First-principles data

Task: estimate the GGA-PBEsol result for Al3CuPr (I4mm) (partner: Al(111), face: (1 1 2)).
Answer: work of adhesion to Al(111) by PBEsol 2.05 J/m² and wetting ratio with Al(111) by PBEsol 1.048